Calculated properties

am-InGaZnO4 with a surface OH concentration of 6.9 per nm², surface Ga atom (bonded to 4 O, and to O of the adsorbate; 2.7 Å below the adsorbate-free surface's top heavy atom) beside the adsorbed product of the step O-MoO2Cl* + H2O → O-MoO2(OH)* + HCl (earlier: MoO2Cl2 binds at O-H and loses Cl as HCl), coverage 0.86 × 10¹⁴ cm⁻²; r2SCAN ΔSCF on r2SCAN+rVV10 geometries (remark: its lab check passed, but had no case like this; one small patch, and a learned potential made the glass; the surface is metastable, as it has a lower form; its calibration, in a metal, may not carry over; the product may have lower forms); Ga 2p3/2 core ionization energy (relative to the vacuum level of the surface with no adsorbate, calibrated using one experimental peak): 1122.12 eV